DFT results

| compound | space group | case | functional | remark | result |
|---|---|---|---|---|---|
| a-SiO$_2$ with a surface OH coverage of 4.1 per nm² | - | reaction O-[C5H13O2Si]* + HfCp(NMe2)3 → O-Hf(C5H5)(NMe2)2* + [C5H13O2Si]NMe2 (HfCp(NMe2)3 = (cyclopentadienyl)tris(dimethylamido)hafnium) at a full inhibitor layer of trimethoxy(propyl)silane (bound by Si(nPr)(OMe)3 + H* → SiC5H13O2* + CH4O; 2.8 per nm²), less one molecule per cell,, 1.45 nm² cell | ωB97M-V//r²SCAN+rVV10 | not checked against measurements; one patch of a glass that a learned potential made; the separated products may be too high; the slab has a lower form | reaction energy (from the separated reactants to the separated products) 0.03 eV |
| electron-induced loss of a singly charged bromine cation from gas-phase NiBr(NH$_2$) leaving neutral Ni(NH$_2$) and 2 free electrons | - | - | CCSD(T)//ωB97X-D3(BJ) | not checked against measurements; spin-contaminated | thermochemical threshold energy at 0 K 15.29 eV |
| gaseous Ru(MeCp)(dmpd) | - | name: (2,4-dimethylpentadienyl)(methylcyclopentadienyl)ruthenium | PBE0-D3(BJ)//ωB97X-D3(BJ) | not checked against measurements | vertical ionization energy 6.92 eV; adiabatic ionization energy 6.48 eV |
| w-AlN | - | interstitial H atom complexed with interstitial N, charge -1, spin 1/2, about Cs symmetry, nucleus: Al with 4 N at 1.78 to 1.89 Å, 3.33 Å from the atom with the most spin | hybrid DFT (HSE06) | this charge is never the stable one; the isotropic part lacks core polarization | principal ²⁷Al hyperfine value (smallest in size) -0.40 MHz; principal ²⁷Al hyperfine value (middle in size) -6.06 MHz; principal ²⁷Al hyperfine value (largest in size) -6.39 MHz |
| zinc-blende BN | - | interstitial Mo atom | r²SCAN with HSE06 band edges | a lower state may be missing; a charge may not be stable | lowest stable charge -2 e |
| ordered Hf$_{0.5}$Zr$_{0.5}$O$_2$ | P2$_1$, no. 4 | interstitial P atom, an ordered alloy | hybrid DFT (HSE06) | a lower state may be missing; the guest may have taken a host atom's site; this method missed its lab check | lowest stable charge -3 e |
| an isolated pair of neutral Ti and Te atoms | - | lowest electronic state found, positive if the Te end is positive | scalar-relativistic r²SCAN | - | dipole moment (2 Å apart) -4.45 D; dipole moment (2.2 Å apart) -5.12 D |
| H-covered In0.5Ga0.5P(001)-2×2 | - | band of the antisymmetric P-H stretch of PH2 bonded to P (one mode per cell) at the reacting site after the step PH3(g) + H* → PH2* + H2(g) (at a surface P atom; with one H on each dimer), 1.3 nm² cell | r²SCAN+rVV10 | the product may have lower forms | harmonic wavenumber 2377 cm-1; anharmonic wavenumber (Morse estimate) 2286 cm-1; harmonic wavenumber with D in place of H 1710 cm-1 |
| an extra F atom in amorphous Ti42Si8N50 | - | mean over cells, most stable site half filled in equilibrium with ideal F2 gas | PBEsol on rescaled r²SCAN geometries | not checked against measurements; a most stable site has a host atom moved to another place, and a lower one may have been missed; a learned potential made the glass | log10 of the gas pressure in bar (25 °C) -138.9; log10 of the gas pressure in bar (100 °C) -109.3; log10 of the gas pressure in bar (400 °C) -57.0 |
| Cl–H bond scission in HCl* to give Cl* and H* on CsCl-structured RuSi(110) with mixed Ru/Si termination | - | - | harmonic transition-state theory on optB88-vdW//rev-vdW-DF2 | the same calculation in rev-vdW-DF2 missed its lab check on barriers | log10 of the forward rate constant in s⁻¹ (200 °C) 12.2; log10 of the forward rate constant in s⁻¹ (300 °C) 12.1; log10 of the forward rate constant in s⁻¹ (400 °C) 12.1; log10 of the backward rate constant in s⁻¹ (300 °C, per site at unit coverages) 6.2; log10 of the reaction probability per collision from the gas (300 °C) -0.4 |
| 3-atom Mo cluster on the bare GaN(10-10) surface | - | lowest form found, unreacted with the surface | r²SCAN+rVV10 | this method missed its lab check; rests on an intact structure that is metastable against reacting with the surface | binding energy per atom against isolated adatoms (positive if bound) 1.00 eV; energy to detach one atom as an isolated adatom 1.07 eV; energy per atom relative to the bulk metal 2.38 eV; binding energy per atom against free atoms (positive if bound) 3.61 eV |
| Si(100)-(2×1):NH$_2$,H (one pair per dimer, NH$_2$ confined to one side of the dimer row) | - | full inhibitor layer of aniline (bound by aniline → C6H6N* + H*, opening a bond of the surface), 1.18 nm² cell, 2.5 molecules per nm² | r²SCAN+rVV10 | this method missed its lab check on layers' densities and losses; this layer may not form | mean reaction energy per molecule -0.73 eV; reaction energy of putting back the most weakly held molecule -0.72 eV |
| Cl-covered RuAl(110) (6.0 Cl/nm² on the terrace) | - | etch step *AlCl + *Cl → AlCl2(g) (the Al is an adatom, and takes Cl from the terrace), 1.00 nm² cell | transition-state theory on rev-vdW-DF2//r²SCAN+rVV10 | not checked against measurements; its electronic state is in doubt; r2SCAN+rVV10's magnetism here may be an artefact; the products lie above the transition state | log10 of the rate constant of crossing the barrier in s⁻¹ (25 °C) 9.3; log10 of the rate constant of crossing the barrier in s⁻¹ (250 °C) 10.9; log10 of the rate constant of crossing the barrier in s⁻¹ (600 °C) 11.7 |
| unsupported ultrathin film of alpha-phase Ga$_2$O$_3$ (corundum, R-3c) consisting of 8 cation layers parallel to (01-12) | - | indexed on a 5.0 × 5.0 × 13.4 Å cell, with 3 H2O taken up on each face per 27 Å² cell | r²SCAN on r²SCAN+rVV10 geometries | not checked against measurements | energy relative to the bulk β (C2/m) phase and free H2O at 0 K -100.6 meV per cation; energy of the crystal that it was cut from relative to the bulk β (C2/m) phase 28.6 meV per cation |
| a-HfF$_4$ | - | reaction Hf(acac)2* + F* + Sn(acac)2(g) → Hf(acac)3* + SnF(acac)(g) at a top Hf atom (originally bonded to 6 F), 1.39 nm² cell | ωB97M-V//r²SCAN+rVV10 | not checked against measurements; a state may be metastable; crowded by its periodic images; includes a rearrangement of the surface; one site of one small amorphous model | reaction energy of the ligand's uptake 0.10 eV |
| dimerized Ge(100)-(2×1) slab with one Ge–OH and one Ge–H bond per dimer (all Ge–OH on the same side of the row) | - | band of the rock of CH3 bonded to N (the 2nd highest in wavenumber of 3 such; 3 modes per cell) at the reacting site after the step O-H* + Hf(NMe2)4 → O-Hf(NMe2)3* + HNMe2, 1.3 nm² cell | r²SCAN+rVV10 | not checked against measurements; this method's intensities are noisy on Si and Ge, and weak ones by twofold or more; the product may have lower forms | infrared intensity (per cell, field normal to the surface) 1.7 km/mol |
| bare Ru(0001) surface relative to amorphous Ta$_2$O$_5$ with 4.7 OH nm⁻² | - | initial uptake of bis(ethylcyclopentadienyl)ruthenium after the inhibitor aniline (100 Pa; a layer with a one-molecule gap in each cell wherever it stays), precursor at 10 Pa | transition-state theory on optB88-vdW//r²SCAN+rVV10 (no better than guessing on published processes) | r2SCAN+rVV10 missed its lab check on sticking probabilities; first steps on ideal surfaces, not a film's selectivity; one patch of a glass that a learned potential made; the slab has a lower form; this approach missed its lab check on selectivity; uptake on Ru(0001) may be too high; uptake on Ta2O5 is rough | log10 of the uptake rate on Ru(0001) over that on Ta2O5 (250 °C) 17.4; log10 of the uptake rate on Ru(0001) over that on Ta2O5 (350 °C) 14.5 |
| baddeleyite (ZrO$_2$) | - | O-site C complexed with O-site Cl, charge +3, at a 3-fold site of O, C1 symmetry, local vibrational mode: the only one, mainly a stretch of O-C | HSE06 at r²SCAN's lattice | its lab check passed, but had no case like this | harmonic wavenumber 944 cm-1 |
| 5-layer stack of WSe2 in AbA CaC AcA CaC AcA stacking | - | sites lettered from the bottom, anions in capitals | DFT (LDA) | not checked against measurements | spacing between the facing atomic planes of layers 1 and 2 (from the bottom) 3.084 Å; spacing between the facing atomic planes of layers 2 and 3 (from the bottom) 3.075 Å; spacing between the facing atomic planes of layers 3 and 4 (from the bottom) 3.075 Å; spacing between the facing atomic planes of layers 4 and 5 (from the bottom) 3.067 Å |
| amorphous Al2O3 with 7.2 OH per nm² | - | reaction O-H* + MoCl5 → O-MoCl4* + HCl at a full inhibitor layer of benzotriazole (bound by benzotriazole + OH* → C6H4N3* + H2O; 3.6 per nm²), less one molecule per cell,, 1.11 nm² cell | r²SCAN+rVV10 | not checked against measurements; from a constrained structure, not a true saddle; one patch of a glass that a learned potential made; the slab has a lower form; the true top may be higher | transition-state energy (relative to the separated reactants) -0.45 eV; activation barrier (from the adsorbed state) 1.11 eV; shift of the transition-state energy by the inhibitor (inhibited less uninhibited surface, each at its best site) 0.87 eV |
| gaseous SeO2F2 | - | name: difluorodioxoselenium | ωB97M-V//ωB97X-D3(BJ) | - | change in the cation's energy on relaxing from the neutral's geometry -0.56 eV; change in the anion's energy on relaxing from the neutral's geometry -1.98 eV |
| monoclinic HfO2 | P21/c | Sn on Hf's site next to a vacancy of O, on the O site with 3 Hf neighbours at a mean 2.08 Å, net spin 1 μB at charge +1 and 0 μB at charge 0 | HISS | one charge is never the lowest (negative U); the host also self-traps holes; such values missed their lab check | emission width at 0 K (hole capture at charge 0) 0.51 eV |
| elementary step CH$_3$C(CH$_2$)(CH$_3$)N* + * → CH$_3$C(CH$_3$)N* + CH$_2$* on Mo(110) | - | - | harmonic transition-state theory on RPBE//rev-vdW-DF2 | - | log10 of the forward rate constant in s⁻¹ (200 °C) 7.7; log10 of the forward rate constant in s⁻¹ (300 °C) 8.7; log10 of the forward rate constant in s⁻¹ (400 °C) 9.5; log10 of the backward rate constant in s⁻¹ (300 °C, per site at unit coverages) 4.1 |
| Hf$_{0.5}$Zr$_{0.5}$O$_2$ in the tetragonal P42/nmc structure with Co replacing 6.25% of the cations, charge-balanced by vacancies on 3.12% of the O sites | - | stress-free, one quasi-random Hf15Zr15Co2O62 cell | DFT (r2SCAN) | the same calculation in r2SCAN+rVV10 missed its lab check | energy relative to the polar Pca21 phase 7.9 meV per formula unit |